Calculated properties

compound; space group; system; functional; remark; result
adsorbed SiH2OCH(CH2N(CH3)2)(CH3) on the Ni/Si-terminated (111) surface of NiSi; -; -; r2SCAN+rVV10//rev-vdW-DF2; the same calculation in rev-vdW-DF2 missed its lab check; formation energy (against CH4(g), NH3(g), H2O(g), SiH4(g) and H2(g)) 2.44 eV
clean Mo(110); -; Pt atom (bonded to 3 C, and to 3 Mo of the surface) of intact adsorbed Pt(MeCp)Me3, adsorption density 0.89 nm⁻²; r2SCAN ΔSCF on r2SCAN+rVV10 geometries; "not checked against measurements; partly dissociated, with a bond stretched by over 18%; less sure for a transition metal in a compound"; "core-level Pt 4f7/2 binding-energy shift (relative to Pt bonded to 8 C in gaseous Pt(MeCp)Me3, after adding the adsorbate-free surface's work function) -1.84 eV; initial-state part of the Pt 4f7/2 shift (relative to Pt bonded to 8 C in gaseous Pt(MeCp)Me3, after adding the adsorbate-free surface's work function) 0.89 eV; final-state (screening) part of the Pt 4f7/2 shift (relative to Pt bonded to 8 C in gaseous Pt(MeCp)Me3, after adding the adsorbate-free surface's work function) -2.73 eV"
a-Si3N4 slab terminated by NH2 (4.3 nm⁻²) and NH (4.3 nm⁻²); -; "reaction N-H* + HfCl4 → N-HfCl3* + HCl at a full inhibitor layer of pivalic acid (bound by tBuCOOH + NH2* → C5H9O2* + NH3; 3.4 per nm²), less one molecule per cell,, surface cell area 1.16 nm²"; ωB97M-V//r2SCAN+rVV10; "not checked against measurements; its edge-sharing tetrahedra may be unusually reactive; one patch of a glass that a learned potential made; the slab has a lower form"; reaction energy (from the separated reactants to the separated products) 0.18 eV
OH⁻ attack on a GeCl2(OH)-OGeH3 cluster representing GeO2 with Ge–O bond rupture in aqueous medium; -; 3 extra explicit H2O, [etchant] = 1 M, associative pathway; LC-ωPBE-D3(BJ)/SMD//B3LYP-D4; this method missed its lab check; "Gibbs energy barrier at 25 °C (largest rise from the reactants or any minimum reached first) 58.5 kJ/mol; log10 of the Eyring rate per bond in s⁻¹ (25 °C, 1 mol/L of etchant) 2.5"
La,Sc-codoped polar orthorhombic (Pca2_1) Hf0.5Zr0.5O2 with La on 3.12% and Sc on 3.12% of the cation sites and compensating vacancies on 1.56% of the O sites; -; cell and ions relaxed to zero stress, single Hf15Zr15LaScO63 SQS cell, single-domain state, 1 along the long axis, 3 along P measured from the fluorite phase; LDA; not checked against measurements; "piezoelectric constant d33 -3.2 pm/V; piezoelectric constant d31 -0.4 pm/V; piezoelectric constant d32 -3.1 pm/V; piezoelectric constant d15 -1.6 pm/V; piezoelectric constant d24 7.8 pm/V; piezoelectric constant d33,f of a clamped film (along c) -4.39 pm/V"
the reaction SiCl2CH3* → SiClCH3* + Cl* on Si-terminated TiSi(210) (axes b < c < a); -; -; harmonic transition-state theory on r2SCAN+rVV10//rev-vdW-DF2; the same calculation in rev-vdW-DF2 missed its lab check on barriers; "log10 of the forward rate constant in s⁻¹ (200 °C) 11.4; log10 of the forward rate constant in s⁻¹ (300 °C) 11.7; log10 of the forward rate constant in s⁻¹ (400 °C) 11.9; log10 of the backward rate constant in s⁻¹ (300 °C, per site at unit coverages) 11.4"
monoclinic HfO2; P21/c; B on Hf's site, charge +1, spin 1, about C1 symmetry, nucleus: Hf with 7 O at 2.02 to 2.34 Å, 4.03 Å from the atom with the most spin; r2SCAN on HSE06 geometries; a lower, rearranged state exists; net spin on the atom (in its Voronoi cell) -0.014 electrons
surface reaction CH3CH(CH3)NC(CH2)NCH(CH3)CH3_ads → CH3CH(CH3)NCCH2_ads + CH3CH(CH3)N_ads on NiSi2(111), Si termination; -; -; r2SCAN+rVV10//rev-vdW-DF2; the same calculation in rev-vdW-DF2 missed its lab check; activation barrier from the adsorbed reactant 1.06 eV
amorphous In-Ga-Zn oxide (In:Ga:Zn = 3:1:1); -; "O atom (bonded to 4 In; 2.67 Å from the defect) at an O vacancy (charge +2; the missing O was bonded to 1 In and 3 Zn; nearest metals Zn at 2.2 Å, Zn at 2.6 Å, In at 2.7 Å, Zn at 2.7 Å and Zn at 3.3 Å)"; r2SCAN; "such values missed their lab check; a learned potential made the glass"; "quadrupole coupling C_Q of ¹⁷O 3.91 MHz; field-gradient asymmetry η 0.43"
glassy Ga2O3; -; "Ga atom (bonded to 5 O; 2.68 Å from the defect) at an O vacancy holding two H (charge 0; as two H on metals; the missing O was bonded to 3 Ga; nearest metals Ga at 1.6 Å, Ga at 1.8 Å, Ga at 2.7 Å, Ga at 2.8 Å and Ga at 3.4 Å)"; r2SCAN; "not checked against measurements; a learned potential made the glass; with the core hole its sign may differ"; "initial-state Ga 1s binding-energy shift (relative to its element's mean in the defect-free film) 0.83 eV; initial-state Ga 1s binding-energy shift (relative to the same atom without the defect) 0.64 eV"
step from cyclo[CCCH2CH2CCHCH2CH2]* and O* (initial state) to cyclo[CCCH2CH2CHCCH2CH]* and OH* (final state) on the Ir(211) facet; -; -; harmonic transition-state theory on rev-vdW-DF2; "this method missed its lab check on barriers; the barrier may be too low, as DFT didn't follow the whole path"; "log10 of the forward rate constant in s⁻¹ (200 °C, per site at unit coverages) -9.2; log10 of the forward rate constant in s⁻¹ (300 °C, per site at unit coverages) -5.3; log10 of the forward rate constant in s⁻¹ (400 °C, per site at unit coverages) -2.5; log10 of the backward rate constant in s⁻¹ (300 °C, per site at unit coverages) -5.4"
EtSH adsorbed on hydroxylated monoclinic ZrO2(-111), with 4.5 bridging OH per nm²; -; coverage 0.75 per nm², reacted: split into C2H5S (on Zr) and H (on O), 1 S-H bond opened; rev-vdW-DF2//r2SCAN+rVV10; "not checked against measurements; other products may be lower"; reactive adsorption energy from the gas (negative if exothermic) -1.19 eV